Q: What does PBE0@PBE give for Ge3N4 in I-43d?
A: The calculated largest spacing between adjacent energy levels near the Fermi level is 3.911 eV and the calculated HOMO-LUMO gap is 3.911 eV.

Q: What does PBE give for a (0 0 1)-oriented WC surface in Cmcm (7.4 Å thick film)?
A: The near-Fermi-level density of states (DOS, window half-width ≈ 0.2 eV) is 0.571 states/eV per atom.

Task: estimate the PBE result for a sheet of HfSeTe.
Answer: near-Fermi-level density of states (DOS, window half-width ≈ 0.4 eV) 0.199 states/eV per atom

Task: estimate the PET-OMAD-S (machine-learned potential) result for a sheet of PbAs2Se2Te2 in R-3m (1L nanosheet) (remark: doubtful: it includes the strain energy of another functional's geometry).
Answer: formation energy per atom -0.15 eV per atom

Q: What does HSE06@PBE give for a neutral Zr-on-Hf antisite in HfZrO4 in P21/m (24-atom cell)?
A: The calculated largest spacing between adjacent energy levels near the Fermi level is 6.208 eV and the calculated HOMO-LUMO gap is 6.208 eV.

Task: estimate the PBE result for Ga4PAs2Sb in Cm (remark: doubtful).
Answer: polycrystalline shear modulus in the Voigt-Reuss-Hill approximation 38.14 GPa, E_VRH 93.98 GPa, νH 0.232, Vickers hardness (empirical model) 5.759 GPa, polycrystalline longitudinal elastic wave velocity vl 4.707 km s⁻¹ and vt (polycrystal) 2.780 km s⁻¹

Q: What does LDA give for the (100) surface of ZrO2 in P42/nmc (5.4 Å film)?
A: The ionisation energy is 5.13 eV.

Q: What does LDA give for Ba2N in R-3m?
A: The near-Fermi-level density of states (DOS, window half-width ≈ 0.2 eV) is 0.656 states/eV per atom and the mean magnitude of the group velocity on the Fermi surface is 3.046 10⁵ m/s.